First-principles data

## SnB2O3F2 (P31m), (10-10) surface
band alignment in G0W0 (on r²SCAN's bands) results
ionisation energy of the most stable surface (G₀W₀): 8.26 eV
G0W0 electron affinity: 1.00 eV

## (100) ZnIn$_{2}$S$_{4}$ surface (#82)
band alignment in G0W0 (on r²SCAN's bands) results
ionisation energy of the most stable surface (G₀W₀): 8.18 eV
G0W0 electron affinity: 5.16 eV